Computed values

We ran r2SCAN shifted to the HSE06 gap on GaCa2NaF8 (space group Cmmm) and found that its direct absorption edge (α = 1 μm⁻¹) is 8.73 eV, its calculated absorption onset relative to the band gap is 0.16 eV, its direct absorption edge (α = 10 μm⁻¹) is 9.43 eV, its α_direct at λ = 589 nm is 0.00 per μm and its photovoltaic efficiency limit of a 0.5 μm film from direct optical transitions is 0.0 %.